DFT results

## Au adatom on Ir(100)
r2SCAN+rVV10 results
shortest distance to an Ir atom at the transition state of the lowest-barrier hop: 2.58 angstrom
transition-state height above the clean surface's topmost atom, for the lowest-barrier hop: 2.17 angstrom
Bader partial charge at the lowest-barrier hop's transition state: -0.09 e
adatom spin moment magnitude (Hirshfeld) at the lowest-barrier hopping saddle point: 0.00 Bohr magnetons